{"formula": "reduced-density amorphous InGaZnO4 (ρ = 5.24 g cm⁻³)", "case": "In atom (bonded to 5 O; 2.65 Å from the defect) at interstitial H (charge -1; as a hydroxyl; nearest metals Zn at 2.5 Å, In at 2.7 Å, Zn at 2.7 Å, Ga at 3.0 Å and Zn at 3.2 Å)", "xc": "r2SCAN", "remark": "such values missed their lab check, which had only other elements; a learned potential made the glass; metals trap two of the electrons, and in HSE06 such forms are almost never as stable as charge +1; includes a lasting rearrangement of the glass; the sign means little, as η is near 1", "C_Q (e²qQ/h) of ¹¹⁵In [MHz]": 134, "electric field gradient asymmetry parameter": 0.98}